Relaxed structures from a DFT study of Ge on Ga's site in GaAlSb2 (P-4m2)

They can include metastable forms and reference structures, such as a clean host or a free molecule. Learned potentials proposed many of the starting structures, and made any amorphous part.

A periodic cell (Al12Ga11GeSb24, charge +1), relaxed in r2SCAN+rVV10:
48
Lattice="-4.3383 -8.6766 -6.1288 4.3383 -8.6766 6.1288 -8.6766 4.3383 6.1288" pbc="T T T"
Al -6.532 -6.526 -3.061
Sb -2.175 -13.001 -1.532
Sb -6.508 -8.676 -1.516
Sb -2.176 -8.681 -1.505
Sb -2.188 -4.356 -1.541
Sb -6.512 -4.346 -1.542
Ga -4.342 -13.006 -0.004
Ga -4.347 -8.685 0.019
Ga -4.351 -4.354 -0.004
Ga -8.663 -4.348 0.023
Sb -0.001 -15.171 1.52
Sb -4.338 -10.859 1.534
Sb 0.001 -10.844 1.527
Sb -8.665 -6.518 1.521
Sb -4.336 -6.511 1.522
Sb 0.004 -6.509 1.528
Sb -8.664 -2.166 1.511
Sb -4.345 -2.188 1.515
Sb -0.005 -2.184 1.524
Al -6.524 -10.819 3.055
Al -2.168 -10.845 3.07
Al -10.821 -6.486 3.067
Al -6.5 -6.499 3.065
Al -2.168 -6.503 3.063
Al -10.82 -2.2 3.064
Al -6.507 -2.174 3.066
Al -2.196 -2.152 3.071
Sb -6.487 -13.009 4.587
Sb -6.491 -8.667 4.597
Sb -2.152 -8.672 4.595
Sb 2.141 -8.673 4.588
Sb -6.506 -4.337 4.599
Sb -2.158 -4.333 4.589
Sb -6.509 -0.005 4.596
Ga -8.665 -8.656 6.099
Ga -4.323 -8.675 6.122
Ga -8.667 -4.337 6.128
Ga -4.333 -4.335 6.111
Ga -8.684 -0.02 6.1
Ga -4.345 0.002 6.123
Ga -0.015 -8.679 6.167
Sb -4.335 -6.503 7.631
Sb -4.337 -2.171 7.631
Sb -0.011 -6.491 7.65
Al -6.492 -6.53 9.183
Al -2.188 -6.525 9.187
Al -6.489 -2.141 9.183
Ge -4.34 -4.338 12.245

A periodic cell (Al12Ga11GeSb24, charge -1), relaxed in r2SCAN+rVV10 with forces of up to 0.12 eV/Å left:
48
Lattice="-4.3383 -8.6766 -6.1288 4.3383 -8.6766 6.1288 -8.6766 4.3383 6.1288" pbc="T T T"
Al -2.223 -10.895 -3.064
Al -6.543 -6.527 -3.078
Al -2.227 -6.464 -3.072
Sb -2.214 -8.683 -1.559
Sb -6.431 -4.336 -1.576
Sb -2.184 -13.055 -1.538
Sb -6.529 -8.683 -1.517
Sb -2.155 -4.301 -1.543
Ga -8.611 -4.32 -0.095
Ga -4.348 -8.685 0.009
Ga -0.044 -8.669 -0.022
Ga -4.303 -4.329 -0.005
Ge -11.623 -4.354 1.015
Sb -0.043 -15.134 1.506
Sb -4.371 -10.862 1.518
Sb -0.005 -10.833 1.502
Sb -8.721 -6.487 1.484
Sb -4.367 -6.503 1.511
Sb -0.014 -6.514 1.521
Sb -8.719 -2.16 1.489
Sb -0.054 -2.245 1.537
Sb -4.37 -2.146 1.488
Al -2.18 -10.834 3.033
Al -6.551 -6.491 3.039
Al -2.195 -6.51 3.05
Al -6.54 -2.164 3.026
Al -6.552 -10.822 3.05
Al 2.124 -10.73 3.126
Al 2.122 -6.625 3.134
Al -2.222 -2.168 3.066
Sb -6.489 -13.004 4.554
Sb -6.512 -8.657 4.584
Sb -2.162 -8.677 4.586
Sb -6.536 -4.324 4.58
Sb -2.197 -4.344 4.598
Sb -6.525 -0.005 4.579
Sb 2.406 -8.679 4.764
Ga 0.089 -8.68 6.02
Ga -8.692 -8.652 6.099
Ga -4.333 -8.657 6.12
Ga -0.014 -4.358 6.125
Ga -4.364 -4.334 6.133
Ga -8.682 -0.029 6.111
Ga -4.371 -0.005 6.13
Sb -0.037 -6.541 7.63
Sb -4.397 -6.501 7.655
Sb -4.398 -2.166 7.659
Al -2.205 -6.515 9.171

A periodic cell (Al12Ga11GeSb24, atomic moments summing to 0.5 μB), relaxed in r2SCAN+rVV10:
48
Lattice="-4.3383 -8.6766 -6.1288 4.3383 -8.6766 6.1288 -8.6766 4.3383 6.1288" pbc="T T T"
Al -2.17 -10.853 -3.062
Al -6.524 -6.495 -3.059
Al -2.166 -6.496 -3.06
Sb -2.173 -13.017 -1.521
Sb -6.497 -8.672 -1.538
Sb -2.16 -8.674 -1.541
Sb -6.508 -4.338 -1.518
Sb -2.169 -4.335 -1.519
Ga -4.343 -13.009 0.004
Ga -4.325 -8.676 -0.008
Ge -12.991 -4.339 0.023
Ga -8.668 -4.339 0.016
Ga -4.337 -4.346 0.003
Sb -0.012 -15.102 1.544
Sb -4.335 -10.84 1.518
Sb 0.001 -10.837 1.516
Sb -8.68 -6.518 1.519
Sb -4.338 -6.512 1.519
Sb 0 -6.519 1.518
Sb -0.018 -2.255 1.544
Sb -8.681 -2.158 1.516
Sb -4.343 -2.179 1.518
Al -6.511 -10.828 3.048
Al -2.167 -10.852 3.066
Al -6.507 -6.503 3.062
Al -2.168 -6.503 3.063
Al -6.511 -2.173 3.062
Al -2.187 -2.178 3.075
Sb -6.453 -13.013 4.546
Sb -6.513 -8.672 4.596
Sb -2.164 -8.678 4.593
Sb 2.145 -8.68 4.576
Sb -6.499 -4.338 4.598
Sb -2.174 -4.341 4.608
Sb -6.509 -0.004 4.596
Ga -4.338 -8.677 6.11
Ga -0.001 -8.684 6.136
Ga -8.682 -8.649 6.119
Ga -8.664 -4.337 6.129
Ga -4.335 -4.342 6.136
Ga -8.677 -0.031 6.117
Ga -4.334 0.002 6.114
Sb -4.341 -6.521 7.64
Sb -0.005 -6.509 7.642
Sb -4.341 -2.161 7.639
Al -6.503 -6.519 9.185
Al -2.174 -6.521 9.18
Al -6.503 -2.159 9.188

A periodic cell (Al12Ga11GeSb24, charge -1), relaxed in r2SCAN+rVV10:
48
Lattice="-4.3383 -8.6766 -6.1288 4.3383 -8.6766 6.1288 -8.6766 4.3383 6.1288" pbc="T T T"
Al -2.206 -10.886 -3.063
Al -2.2 -6.439 -3.062
Al -6.54 -6.463 -3.043
Sb -6.492 -8.668 -1.552
Sb -2.135 -8.659 -1.602
Sb -2.178 -13.03 -1.505
Sb -6.51 -4.323 -1.487
Sb -2.159 -4.318 -1.484
Ga -4.284 -8.663 -0.057
Ga -0.026 -12.985 0.013
Ga 0.003 -4.374 0.018
Ga -8.685 -4.324 0.004
Ga -4.33 -4.336 0.024
Ge -12.865 -4.351 0.083
Sb -4.323 -10.809 1.49
Sb 0.012 -10.826 1.51
Sb -8.71 -6.518 1.511
Sb -4.349 -6.52 1.511
Sb 0.003 -6.533 1.516
Sb -4.353 -2.162 1.521
Sb -8.713 -2.143 1.517
Sb -0.048 -15.044 1.58
Sb -0.068 -2.327 1.6
Al -6.493 -10.814 3.009
Al -2.165 -10.86 3.055
Al 2.165 -10.846 3.082
Al -6.529 -6.508 3.051
Al -2.176 -6.501 3.057
Al 2.165 -6.523 3.082
Al -6.53 -2.167 3.054
Al -2.216 -2.209 3.103
Sb -6.379 -13.006 4.438
Sb -6.539 -8.677 4.591
Sb -2.152 -8.683 4.581
Sb 2.24 -8.687 4.613
Sb -2.207 -4.359 4.638
Sb -6.491 -4.339 4.591
Sb -6.52 0 4.594
Ga -4.343 -8.681 6.083
Ga 0.054 -8.688 6.093
Ga -8.663 -4.336 6.116
Ga -0.018 -4.333 6.144
Ga -4.331 -0.001 6.102
Ga -4.35 -4.365 6.178
Sb 0.004 -6.53 7.625
Sb -4.357 -2.155 7.643
Sb -4.363 -6.558 7.654
Al -2.16 -6.531 9.149

A periodic cell (Al24Ga23GeSb48, charge +1), relaxed in r2SCAN+rVV10:
96
Lattice="8.6766 0 -12.2576 4.3383 13.0149 -6.1288 8.6766 4.3383 12.2576" pbc="T T T"
Sb 10.856 8.683 -13.786
Sb 10.848 13.017 -13.764
Sb 15.185 13.014 -13.764
Ga 8.677 8.675 -12.26
Ga 13.019 8.678 -12.255
Ga 13.017 13.012 -12.24
Sb 8.679 2.196 -10.722
Sb 8.682 6.504 -10.727
Sb 13.021 6.513 -10.737
Sb 13.014 10.846 -10.729
Sb 8.679 10.852 -10.724
Sb 17.35 15.196 -10.727
Al 10.876 2.15 -9.184
Al 10.857 6.502 -9.196
Al 10.85 10.83 -9.187
Al 15.184 10.839 -9.195
Al 15.184 15.175 -9.188
Sb 6.518 4.335 -7.655
Sb 10.836 4.335 -7.66
Sb 15.18 8.676 -7.653
Sb 6.525 13.009 -7.662
Sb 10.836 13.011 -7.662
Sb 15.169 13.008 -7.654
Sb 6.517 8.664 -7.649
Sb 10.852 8.664 -7.645
Ga 8.68 4.331 -6.127
Ga 13.016 4.33 -6.141
Ga 8.686 8.666 -6.127
Ga 13.021 8.668 -6.122
Ga 8.694 13.015 -6.101
Ga 13.005 13.012 -6.128
Ga 17.335 13.006 -6.133
Sb 4.338 2.169 -4.594
Sb 8.679 2.173 -4.6
Sb 4.346 6.517 -4.604
Sb 8.684 6.503 -4.609
Sb 13.011 6.492 -4.605
Sb 4.341 10.831 -4.6
Sb 8.685 10.84 -4.608
Sb 13.016 10.846 -4.61
Sb 17.349 10.846 -4.609
Sb 13.013 15.185 -4.608
Sb 17.345 15.179 -4.611
Al 6.512 2.17 -3.061
Al 6.519 6.504 -3.069
Al 10.848 6.508 -3.064
Al 15.194 6.528 -3.081
Al 10.854 10.841 -3.065
Al 15.182 10.85 -3.071
Al 6.537 10.857 -3.055
Al 10.852 15.176 -3.062
Al 15.177 15.181 -3.064
Al 19.495 15.2 -3.058
Sb 2.182 4.348 -1.522
Sb 6.521 4.341 -1.524
Sb 10.852 4.338 -1.532
Sb 15.161 4.337 -1.535
Sb 6.498 8.675 -1.533
Sb 10.842 8.677 -1.526
Sb 15.173 8.68 -1.527
Sb 10.842 13.01 -1.523
Sb 15.183 13.015 -1.522
Ga 4.355 4.346 -0.003
Ga 8.687 4.337 0.003
Ga 12.992 4.34 0.027
Ge 17.348 4.342 -0.003
Ga 8.673 8.678 -0.008
Ga 13.007 8.68 -0.004
Ga 17.353 8.696 -0.033
Ga 8.685 13.015 0.012
Ga 13.012 13.008 -0.007
Sb 4.347 2.182 1.52
Sb 8.669 6.513 1.516
Sb 13.002 6.519 1.523
Sb 8.674 10.844 1.521
Sb 13.009 10.85 1.519
Sb 13.01 15.189 1.507
Al 6.508 6.508 3.062
Al 10.831 6.505 3.063
Al 15.155 6.491 3.071
Al 10.843 10.834 3.057
Al 15.178 10.836 3.054
Al 15.166 15.149 3.051
Al 10.856 15.156 3.052
Sb 6.504 4.338 4.595
Sb 10.843 4.338 4.603
Sb 10.845 8.674 4.604
Sb 10.826 13.006 4.603
Ga 8.671 4.339 6.115
Ga 13.004 4.339 6.133
Ga 8.673 8.682 6.118
Ga 13.015 8.673 6.124
Ga 13.008 12.996 6.093
Sb 8.675 6.511 7.637
Al 10.828 6.531 9.184
Al 10.843 10.85 9.183

A periodic cell (Al24Ga23GeSb48, charge -1), relaxed in r2SCAN+rVV10:
96
Lattice="8.6766 0 -12.2576 4.3383 13.0149 -6.1288 8.6766 4.3383 12.2576" pbc="T T T"
Sb 10.846 8.686 -13.782
Sb 10.853 13.013 -13.771
Sb 15.19 13.017 -13.783
Ga 13.033 8.672 -12.272
Ga 8.678 13.008 -12.253
Ga 13.033 13.015 -12.256
Ga 8.68 8.677 -12.248
Sb 8.631 2.23 -10.738
Sb 8.68 6.5 -10.735
Sb 13.019 6.513 -10.738
Sb 8.674 10.85 -10.718
Sb 13.027 10.841 -10.743
Sb 17.376 15.194 -10.716
Al 10.816 2.192 -9.197
Al 10.854 6.5 -9.193
Al 10.865 10.83 -9.204
Al 15.195 10.84 -9.197
Sb 6.507 4.325 -7.658
Sb 15.19 8.676 -7.65
Sb 6.536 13.012 -7.673
Sb 10.944 13.012 -7.687
Sb 15.226 13.017 -7.66
Sb 10.884 4.349 -7.637
Sb 6.517 8.664 -7.65
Sb 10.853 8.672 -7.648
Ga 8.696 4.34 -6.151
Ga 8.761 13.011 -6.214
Ga 4.348 4.331 -6.113
Ga 13.026 4.35 -6.099
Ga 8.687 8.68 -6.121
Ga 13.024 8.666 -6.118
Ga 13.074 13.019 -6.134
Ga 17.388 13.025 -6.128
Ge 5.711 13.003 -5.118
Sb 4.33 2.161 -4.589
Sb 8.684 2.182 -4.618
Sb 4.34 6.516 -4.605
Sb 8.679 6.506 -4.611
Sb 13.035 6.517 -4.577
Sb 4.303 10.773 -4.587
Sb 8.672 10.864 -4.621
Sb 13.022 10.855 -4.612
Sb 17.354 10.852 -4.61
Sb 13.015 15.188 -4.604
Sb 17.34 15.221 -4.635
Al 6.523 2.171 -3.079
Al 10.853 2.174 -3.076
Al 6.514 6.502 -3.066
Al 10.847 6.5 -3.071
Al 6.492 10.815 -3.06
Al 10.841 10.839 -3.076
Al 15.184 10.838 -3.065
Al 15.192 15.18 -3.072
Al 19.485 15.19 -3.067
Al 15.17 6.375 -2.989
Sb 15.172 8.651 -1.563
Sb 2.181 4.345 -1.523
Sb 6.515 4.335 -1.525
Sb 10.862 4.338 -1.53
Sb 6.546 8.655 -1.504
Sb 10.853 8.675 -1.524
Sb 10.841 13.01 -1.525
Sb 15.185 13.014 -1.518
Sb 15.448 4.34 -1.328
Ga 13.117 4.336 -0.12
Ga 4.351 4.327 0.007
Ga 8.698 4.334 -0.014
Ga 8.698 8.651 0.019
Ga 13.031 8.667 -0.001
Ga 17.335 8.696 -0.046
Ga 8.674 13.026 0.012
Ga 13.007 13.023 0.006
Sb 4.327 2.151 1.509
Sb 8.686 6.491 1.542
Sb 13.005 6.477 1.494
Sb 8.687 10.84 1.519
Sb 13.011 10.846 1.519
Sb 12.981 15.186 1.542
Al 6.495 2.165 3.057
Al 6.509 6.498 3.07
Al 10.865 6.495 3.064
Al 15.151 6.492 3.056
Al 10.847 10.844 3.068
Al 15.182 10.834 3.058
Al 15.162 15.166 3.065
Al 10.829 15.318 3.136
Sb 6.512 4.332 4.616
Sb 10.85 4.332 4.613
Sb 10.855 8.67 4.613
Sb 10.84 13.044 4.561
Ga 8.686 4.334 6.145
Ga 8.68 8.666 6.137
Ga 12.995 12.993 6.083
Sb 8.641 6.51 7.669
Al 10.821 6.515 9.191
Al 10.845 10.849 9.189

A periodic cell (Al24Ga23GeSb48, atomic moments summing to 0.5 μB), relaxed in r2SCAN+rVV10:
96
Lattice="8.6766 0 -12.2576 4.3383 13.0149 -6.1288 8.6766 4.3383 12.2576" pbc="T T T"
Sb 10.847 8.68 -13.776
Sb 10.848 13.015 -13.778
Sb 15.174 13.016 -13.782
Ga 8.675 8.674 -12.256
Ga 13.014 8.676 -12.252
Ga 13.014 13.015 -12.252
Sb 8.677 2.223 -10.698
Sb 8.675 6.504 -10.731
Sb 13.013 6.513 -10.728
Sb 13.013 10.849 -10.731
Sb 8.676 10.851 -10.732
Sb 17.354 15.185 -10.727
Al 10.862 2.171 -9.183
Al 10.843 6.506 -9.189
Al 10.842 10.847 -9.194
Al 15.185 10.845 -9.196
Al 15.186 15.181 -9.192
Sb 6.511 4.339 -7.655
Sb 6.508 8.677 -7.651
Sb 10.846 8.681 -7.652
Sb 15.181 8.68 -7.653
Sb 6.561 13.025 -7.679
Sb 10.854 13.018 -7.653
Sb 15.182 13.014 -7.654
Sb 10.849 4.341 -7.644
Ga 4.336 -0.001 -6.128
Ga 4.339 4.332 -6.131
Ga 8.677 4.34 -6.127
Ga 13.021 4.336 -6.121
Ga 8.68 8.67 -6.131
Ga 13.016 8.671 -6.128
Ga 8.7 13.016 -6.116
Ga 13.019 13.012 -6.128
Ga 17.348 13.007 -6.134
Sb 4.338 2.171 -4.6
Sb 8.678 2.175 -4.602
Sb 4.338 6.513 -4.609
Sb 8.677 6.51 -4.599
Sb 13.015 6.51 -4.598
Sb 4.333 10.802 -4.553
Sb 8.676 10.843 -4.609
Sb 13.012 10.848 -4.607
Sb 17.349 10.848 -4.604
Sb 13.012 15.187 -4.607
Sb 17.345 15.178 -4.608
Al 6.506 2.168 -3.064
Al 6.504 6.508 -3.064
Al 10.848 6.508 -3.061
Al 15.189 6.524 -3.075
Al 10.847 10.844 -3.066
Al 15.176 10.85 -3.069
Al 10.848 15.183 -3.066
Al 15.176 15.184 -3.065
Al 19.497 15.18 -3.052
Al 6.523 10.839 -3.05
Sb 2.176 4.344 -1.528
Sb 6.511 4.34 -1.526
Sb 10.843 4.34 -1.526
Sb 15.132 4.346 -1.547
Sb 6.504 8.674 -1.516
Sb 10.84 8.68 -1.522
Sb 15.176 8.684 -1.526
Sb 10.842 13.016 -1.525
Sb 15.181 13.018 -1.524
Ga 4.344 4.346 -0.004
Ga 8.678 4.337 0
Ga 12.995 4.337 0.016
Ga 8.675 8.67 0.004
Ga 13.008 8.681 -0.005
Ga 17.353 8.689 -0.02
Ga 8.674 13.016 -0.003
Ga 13.012 13.011 -0.007
Sb 4.34 2.182 1.519
Sb 8.673 6.507 1.528
Sb 13.007 6.519 1.522
Sb 8.671 10.85 1.518
Sb 13.011 10.851 1.523
Sb 13.014 15.187 1.516
Al 6.508 6.508 3.065
Al 10.838 6.505 3.063
Al 15.165 6.505 3.069
Al 10.837 10.839 3.056
Al 15.183 10.84 3.061
Al 10.85 15.17 3.058
Al 15.182 15.173 3.054
Sb 6.504 4.34 4.603
Sb 10.846 4.341 4.604
Sb 10.844 8.677 4.602
Sb 10.837 13.009 4.602
Ga 8.676 4.337 6.119
Ga 8.675 8.681 6.12
Ga 13.009 13.005 6.116
Ge 13.014 17.347 6.126
Sb 8.677 6.51 7.641
Al 10.843 6.522 9.178
Al 10.846 10.853 9.188

A periodic cell (Al12Ga11GeSb24, charge +1), relaxed in HSE06 with forces of up to 0.11 eV/Å left:
48
Lattice="-4.3383 -8.6766 -6.1288 4.3383 -8.6766 6.1288 -8.6766 4.3383 6.1288" pbc="T T T"
Al -6.53 -6.526 -3.06
Sb -2.178 -13.003 -1.539
Sb -6.511 -8.678 -1.523
Sb -2.174 -8.68 -1.511
Sb -2.191 -4.358 -1.548
Sb -6.511 -4.345 -1.548
Ga -4.342 -13.008 0
Ga -4.349 -8.683 0.017
Ga -4.352 -4.356 0
Ga -8.664 -4.345 0.021
Sb -0.002 -15.168 1.524
Sb -4.339 -10.856 1.537
Sb 0.004 -10.846 1.536
Sb -8.666 -6.515 1.524
Sb -4.333 -6.514 1.53
Sb 0.003 -6.506 1.531
Sb -8.661 -2.168 1.519
Sb -4.345 -2.185 1.519
Sb -0.002 -2.186 1.532
Al -6.522 -10.818 3.056
Al -2.168 -10.845 3.067
Al -10.819 -6.486 3.068
Al -6.5 -6.5 3.063
Al -2.165 -6.503 3.064
Al -10.82 -2.201 3.061
Al -6.505 -2.174 3.067
Al -2.196 -2.152 3.068
Sb -6.49 -13.011 4.58
Sb -6.49 -8.666 4.591
Sb -2.155 -8.674 4.588
Sb 2.143 -8.672 4.582
Sb -6.51 -4.339 4.592
Sb -2.156 -4.332 4.583
Sb -6.507 -0.004 4.59
Ga -8.667 -8.653 6.097
Ga -4.324 -8.677 6.126
Ga -8.668 -4.338 6.133
Ga -4.335 -4.333 6.109
Ga -8.686 -0.018 6.098
Ga -4.346 0 6.127
Ga -0.017 -8.676 6.165
Sb -4.335 -6.5 7.635
Sb -4.334 -2.173 7.64
Sb -0.008 -6.494 7.659
Al -6.489 -6.53 9.184
Al -2.188 -6.526 9.185
Al -6.489 -2.141 9.18
Ge -4.341 -4.34 12.249

A periodic cell (Al12Ga11GeSb24, net moment 1 μB), relaxed in HSE06:
48
Lattice="-4.3383 -8.6766 -6.1288 4.3383 -8.6766 6.1288 -8.6766 4.3383 6.1288" pbc="T T T"
Al -2.168 -10.852 -3.061
Al -6.522 -6.495 -3.058
Sb -2.176 -13.019 -1.528
Sb -6.501 -8.675 -1.545
Sb -2.158 -8.673 -1.547
Sb -6.507 -4.336 -1.523
Sb -2.172 -4.337 -1.526
Ga -4.343 -13.011 0.008
Ga -4.327 -8.674 -0.01
Ge -12.991 -4.341 0.027
Ga -8.67 -4.337 0.014
Ga -4.337 -4.348 0.007
Sb -0.013 -15.099 1.548
Sb -4.336 -10.837 1.522
Sb 0.003 -10.839 1.525
Sb -8.68 -6.516 1.522
Sb -4.335 -6.515 1.527
Sb -0.001 -6.516 1.522
Sb -8.678 -2.16 1.524
Sb -4.343 -2.176 1.522
Sb -0.015 -2.258 1.552
Al -6.508 -10.828 3.049
Al -2.167 -10.853 3.063
Al -6.508 -6.503 3.059
Al -2.166 -6.502 3.065
Al -10.843 -2.158 3.066
Al -6.508 -2.172 3.063
Al -2.187 -2.178 3.073
Sb -6.456 -13.015 4.54
Sb -6.512 -8.671 4.59
Sb -2.167 -8.68 4.586
Sb 2.146 -8.678 4.57
Sb -6.502 -4.34 4.591
Sb -2.172 -4.34 4.603
Sb -6.507 -0.003 4.59
Ga -4.338 -8.679 6.114
Ga -0.002 -8.681 6.134
Ga -8.684 -8.647 6.117
Ga -8.665 -4.339 6.133
Ga -4.337 -4.34 6.134
Ga -8.679 -0.028 6.115
Ga -4.335 0 6.118
Sb -4.342 -6.518 7.644
Sb -0.003 -6.511 7.65
Sb -4.338 -2.164 7.648
Al -6.501 -6.519 9.186
Al -2.174 -6.522 9.177
Al -6.503 -2.16 9.186

A periodic cell (Al12Ga11GeSb24, charge -1), relaxed in HSE06:
48
Lattice="-4.3383 -8.6766 -6.1288 4.3383 -8.6766 6.1288 -8.6766 4.3383 6.1288" pbc="T T T"
Al -2.223 -10.896 -3.063
Al -6.545 -6.525 -3.086
Al -2.225 -6.462 -3.068
Sb -2.216 -8.684 -1.564
Sb -6.433 -4.341 -1.579
Sb -2.155 -4.284 -1.556
Sb -2.187 -13.068 -1.546
Sb -6.522 -8.679 -1.53
Ga -8.616 -4.323 -0.097
Ga -0.028 -13.004 -0.029
Ga -4.349 -8.687 0.01
Ga -0.046 -8.669 -0.02
Ga -4.3 -4.321 -0.008
Ge -11.639 -4.35 1.001
Sb -0.04 -15.144 1.517
Sb -4.366 -10.864 1.528
Sb -0.002 -10.841 1.496
Sb -8.72 -6.485 1.494
Sb -4.366 -6.498 1.512
Sb -0.011 -6.506 1.517
Sb -8.724 -2.166 1.492
Sb -0.048 -2.237 1.535
Sb -4.364 -2.137 1.491
Al -6.556 -10.824 3.047
Al -2.17 -10.833 3.037
Al -6.547 -6.493 3.044
Al -2.191 -6.513 3.049
Al -6.54 -2.165 3.026
Al 2.117 -10.711 3.128
Al 2.115 -6.643 3.14
Al -2.214 -2.168 3.062
Sb -6.496 -12.998 4.556
Sb -6.525 -8.662 4.584
Sb -2.168 -8.676 4.593
Sb -6.534 -4.325 4.582
Sb -2.197 -4.346 4.593
Sb -6.521 -0.005 4.578
Sb 2.433 -8.681 4.777
Ga 0.102 -8.68 6.004
Ga -4.346 -8.658 6.122
Ga -0.013 -4.359 6.126
Ga -4.362 -4.338 6.136
Ga -8.69 -0.019 6.103
Ga -4.361 -0.001 6.13
Sb -0.04 -6.55 7.625
Sb -4.398 -6.504 7.67
Sb -4.409 -2.165 7.664
Al -2.201 -6.51 9.176

A periodic cell (Al12Ga11GeSb24, charge +1), relaxed in DD-RSH-CAM:
48
Lattice="-4.3383 -8.6766 -6.1288 4.3383 -8.6766 6.1288 -8.6766 4.3383 6.1288" pbc="T T T"
Al -6.529 -6.529 -3.063
Sb -2.19 -4.355 -1.553
Sb -6.512 -4.348 -1.555
Sb -2.178 -12.999 -1.543
Sb -6.508 -8.678 -1.527
Sb -2.175 -8.681 -1.518
Ga -4.344 -13.007 -0.001
Ga -4.347 -8.683 0.017
Ga -4.352 -4.353 -0.002
Ga -8.665 -4.346 0.02
Sb -0.001 -15.183 1.521
Sb -4.339 -10.856 1.544
Sb 0.005 -10.847 1.54
Sb -8.667 -6.516 1.53
Sb -4.334 -6.511 1.532
Sb 0.008 -6.506 1.538
Sb -8.667 -2.168 1.521
Sb -4.343 -2.183 1.526
Sb -0.001 -2.174 1.522
Al -6.524 -10.823 3.059
Al -2.167 -10.845 3.069
Al -10.823 -6.484 3.065
Al -6.499 -6.5 3.064
Al -2.165 -6.502 3.062
Al -10.822 -2.199 3.063
Al -6.507 -2.175 3.065
Al -2.19 -2.15 3.065
Sb -6.503 -13.013 4.589
Sb -6.492 -8.669 4.587
Sb -2.154 -8.672 4.584
Sb 2.156 -8.674 4.589
Sb -6.509 -4.337 4.589
Sb -2.157 -4.33 4.575
Sb -6.507 -0.006 4.586
Ga -8.668 -8.657 6.098
Ga -4.324 -8.677 6.124
Ge 4.334 -8.677 6.121
Ga -8.669 -4.338 6.133
Ga -4.334 -4.332 6.109
Ga -8.684 -0.019 6.097
Ga -4.345 0.001 6.127
Ga -0.016 -8.677 6.164
Sb -4.334 -6.501 7.639
Sb -4.336 -2.172 7.644
Sb -0.011 -6.494 7.663
Al -6.487 -6.528 9.185
Al -2.19 -6.525 9.189
Al -6.487 -2.143 9.186

A periodic cell (Al12Ga11GeSb24, net moment 1 μB), relaxed in DD-RSH-CAM:
48
Lattice="-4.3383 -8.6766 -6.1288 4.3383 -8.6766 6.1288 -8.6766 4.3383 6.1288" pbc="T T T"
Al -2.17 -10.852 -3.063
Al -6.522 -6.498 -3.059
Al -2.168 -6.496 -3.06
Sb -2.16 -8.674 -1.554
Sb -2.175 -13.016 -1.532
Sb -6.501 -8.675 -1.549
Sb -6.512 -4.337 -1.53
Sb -2.17 -4.336 -1.53
Ga -0.007 -12.994 -0.01
Ga -4.326 -8.675 -0.012
Ge -12.988 -4.339 0.022
Ga -8.677 -4.336 0.013
Ga -4.339 -4.344 0.004
Sb -4.334 -10.838 1.526
Sb 0.005 -10.84 1.527
Sb -8.68 -6.515 1.528
Sb -4.336 -6.512 1.527
Sb 0.005 -6.517 1.528
Sb -8.683 -2.159 1.528
Sb -4.342 -2.175 1.528
Sb -0.011 -15.113 1.554
Sb -0.016 -2.242 1.555
Al -6.509 -10.829 3.046
Al -2.166 -10.85 3.063
Al -6.507 -6.505 3.06
Al -2.166 -6.504 3.062
Al -6.511 -2.172 3.061
Al -2.186 -2.177 3.073
Sb -6.462 -13.013 4.535
Sb -6.513 -8.674 4.586
Sb -2.162 -8.678 4.583
Sb 2.161 -8.679 4.572
Sb -6.503 -4.338 4.587
Sb -2.177 -4.341 4.596
Sb -6.509 -0.004 4.586
Ga -4.338 -8.678 6.113
Ga 0.006 -8.681 6.133
Ga -8.669 -4.339 6.13
Ga -4.34 -4.344 6.136
Ga -0.008 -4.334 6.134
Ga -8.678 -0.023 6.12
Ga -4.335 0 6.118
Sb -4.343 -6.521 7.654
Sb -0.001 -6.51 7.654
Sb -4.341 -2.165 7.65
Al -6.502 -6.518 9.19
Al -2.173 -6.521 9.179
Al -6.5 -2.161 9.192

A periodic cell (Al12Ga11GeSb24, charge -1), relaxed in DD-RSH-CAM:
48
Lattice="-4.3383 -8.6766 -6.1288 4.3383 -8.6766 6.1288 -8.6766 4.3383 6.1288" pbc="T T T"
Al -2.228 -10.899 -3.065
Al -6.548 -6.527 -3.088
Al -2.232 -6.46 -3.071
Sb -2.188 -13.074 -1.555
Sb -2.216 -8.684 -1.576
Sb -6.431 -4.341 -1.587
Sb -2.155 -4.279 -1.565
Sb -6.521 -8.679 -1.534
Ga -8.62 -4.322 -0.104
Ga -0.028 -13.008 -0.032
Ga -4.346 -8.688 0.01
Ga -0.047 -8.668 -0.019
Ga -4.298 -4.321 -0.007
Ge -11.631 -4.352 1.005
Sb -0.048 -15.156 1.511
Sb -4.368 -10.865 1.536
Sb 0.001 -10.844 1.502
Sb -8.724 -6.481 1.498
Sb -4.368 -6.498 1.518
Sb -0.008 -6.502 1.524
Sb -8.728 -2.169 1.499
Sb -0.056 -2.227 1.533
Sb -4.367 -2.132 1.493
Al -6.56 -10.824 3.047
Al -2.17 -10.833 3.036
Al -6.551 -6.493 3.043
Al -2.19 -6.513 3.049
Al -6.541 -2.166 3.025
Al 2.116 -10.698 3.139
Al -2.218 -2.166 3.061
Al 2.115 -6.656 3.15
Sb -6.513 -12.998 4.552
Sb -6.523 -8.662 4.578
Sb -2.163 -8.677 4.59
Sb -6.534 -4.325 4.578
Sb -2.195 -4.345 4.586
Sb -6.519 -0.004 4.571
Sb 2.479 -8.681 4.799
Ga 0.119 -8.679 5.995
Ga -4.343 -8.658 6.125
Ga -0.012 -4.361 6.127
Ga -4.36 -4.338 6.138
Ga -8.689 -0.016 6.1
Ga -4.36 -0.001 6.133
Sb -0.043 -6.555 7.629
Sb -4.404 -6.503 7.679
Sb -4.416 -2.166 7.672
Al -2.205 -6.508 9.175
